Calculated properties

| Formula | Symmetry | Method | Cell volume per atom [Å^3/atom] |
|---|---|---|---|
| Ni2Mo3O8 | P6_3mc, No. 186 | r2SCAN+U | 10.9 |
| Cu9Mg8Fe3Sb4O27 | P-62m, No. 189 | r2SCAN+U | 11.8 |